First-principles data

Calculations on SiIOC(CH3)(CHC(CH3)(O)) adsorbed on the silicon-terminated (011) surface of IrSi (indexed with b < a < c) with rev-vdW-DF2 yield a smallest bond length between O of the adsorbate and Si of the surface of 1.69 Å, a smallest bond length between C of the adsorbate and Si of the surface of 1.97 Å, a smallest bond length between Si of the adsorbate and Ir of the surface of 2.32 Å, a smallest bond length between I of the adsorbate and Si of the surface of 2.97 Å, a longest C-C bond length in the adsorbate of 1.52 Å and a maximum C–O bond distance in the adsorbate of 1.46 Å.
With RPBE, we obtain for atomic O adsorbed on bare NiSi(010), in the setting Pnma, whose b is the shortest axis (coverage 0.89 per nm²) (remark: the thin slab distorts; the surface is metastable, as it has a lower form; a bond of the surface opens) a shortest O_ads–Si_surf bond distance of 1.73 Å.